First-principles data

BeZnS2 (space group P-4m2), -2.4% uniaxial strain along [001] by SCAN → hole effective mass (harmonic mean over directions) 0.454 m0, strain energy per atom 2.791 meV atom⁻¹, stress along the uniaxial loading direction (positive for tension) -2.108 GPa
half-Heusler HfPtGe (space group F-43m), uniaxial strain ∥ [001]: +2.4% by DFT (PBEsol) → hole effective mass (harmonic mean over directions) 0.301 m0, VRH shear modulus G 64.76 GPa, VRH-averaged elastic modulus E 171.1 GPa, strain energy per atom 3.976 meV atom⁻¹, stress along the uniaxial loading direction (positive for tension) 2.948 GPa, νH 0.321
KLiBr2 (space group P4/mmm) by DFT (PBE) → hole effective mass (harmonic mean over directions) 1.177 m0
BaAgSF (space group P4/nmm) by LAK → hole effective mass (harmonic mean over directions) 1.050 m0